DFT results

With r2SCAN+rVV10, we obtain for ThNI (space group R-3m, no. 166) an energy separation to the next band at the valence band maximum of 1.09 eV, a minimum energy separation to the next conduction band for states near the CBM of 0.98 eV, a minimum energy spacing between the highest and second-highest valence bands near the band edge of 0.86 eV, an abs(E_c↑ − E_c↓) of 0.00 eV and a magnitude of the exchange splitting of the valence band edge of 0.00 eV.

Calculations on NaHf₂N₃ (space group Cmcm, no. 63) with r2SCAN meta-GGA yield an energy separation to the next band at the valence band maximum of 0.19 eV.